DFT results

NiYO₃ (space group R3̄c, No. 167) was studied in DFT (PBEsol), where its formation energy per atom equals -2.28 eV per atom. SnGe₃ (space group R3̄m, No. 166) was studied in r2SCAN+rVV10, where its formation energy per atom equals 0.05 eV per atom. Mg2NiPd (space group Fm-3m) was studied in DFT-LDA, where its formation energy per atom equals -0.41 eV per atom. AlGa₂NiIr₂Ti₃ (space group Amm2, No. 38) was studied in hybrid DFT (HSE06), where its formation energy per atom equals -0.90 eV per atom. Na₂SeI₄ (space group I4/mmm, No. 139) was studied in SevenNet-0 (machine-learned potential), where its formation energy per atom equals -0.81 eV per atom. Within DFT (r2SCAN), PtSnTiTe₆ (space group P3m1, No. 156) (remark: doubtful: it includes the strain energy of another functional's geometry) is found to have a formation energy per atom of -0.44 eV per atom. AlInCaCl₂F₄ (space group C2, No. 5) was studied in DFT (PBEsol), where its formation energy per atom equals -2.73 eV per atom. Sn₂GeSSe₅ (space group P3m1, No. 156) was studied in rVV10, where its formation energy per atom equals -0.23 eV per atom. Within DFT (PBEsol), PbInIr₂ (space group P4/mmm, No. 123) is found to have a formation energy per atom of 0.28 eV per atom. Within hybrid DFT (HSE06), SnHf₃C (space group Pm3̄m, No. 221) (remark: doubtful: it includes the strain energy of another functional's geometry) is found to have a formation energy per atom of -0.47 eV per atom. Na2InAlSe4 (space group I-4) was studied in WC (remark: doubtful: it relaxed to a cell whose proportions differ from the given one's by over 8%), where its formation energy per atom equals -0.94 eV per atom. Within DFT-LDA, GaAl₂InAsSb₃ (space group Pm, No. 6) (remark: doubtful: it includes the strain energy of another functional's geometry) is found to have a formation energy per atom of -0.16 eV per atom. AgIr₃Sr₂ (space group R3̄m, No. 166) was studied in DFT (PBEsol), where its formation energy per atom equals -0.15 eV per atom. Al₂In₅Sb₇ (space group R3m, No. 160) was studied in r2SCAN+D4+SOC (remark: doubtful: it includes the strain energy of another functional's geometry), where its formation energy per atom equals -0.21 eV per atom. ZnIrHfMg (space group F4̄3m, No. 216) was studied in MS2, where its formation energy per atom equals -0.44 eV per atom. AlGaLa (space group P6₃/mmc, No. 194) was studied in hybrid DFT (HSE06), where its formation energy per atom equals -0.71 eV per atom. Within vdW-DF-cx, AgScBaTe₂Se (space group Cmcm, No. 63) (remark: doubtful: it includes the strain energy of another functional's geometry) is found to have a formation energy per atom of -1.27 eV per atom. Within SevenNet-0 (machine-learned potential), MgAl2GeN4 (space group Pm) is found to have a formation energy per atom of -0.98 eV per atom. Al₃Ga₂PtSc₃ (space group P6̄2m, No. 189) was studied in SCAN, where its formation energy per atom equals -1.01 eV per atom. Mg₃Ba₃SbAs₂H₃ (space group R3, No. 146) was studied in WC, where its formation energy per atom equals -0.91 eV per atom. Rb2Pt3Te4 (space group Fmmm) was studied in DFT (r2SCAN), where its formation energy per atom equals -0.71 eV per atom. Within BEEF-vdW, PtCoSi₂ (space group Pmc2₁, No. 26) is found to have a formation energy per atom of -0.57 eV per atom. CdSnTe2 (space group R-3m) was studied in r2SCAN+rVV10, where its formation energy per atom equals -0.35 eV per atom. CrRh (space group P4/mmm) was studied in DFT-LDA, where its formation energy per atom equals -0.04 eV per atom.